BiPt₂P₃ (space group P2₁, #4) was studied in PBEsol, where its E_mix (ref. PtP₂ and PtBi₂, both Pa3̄) equals 190.0 meV per atom.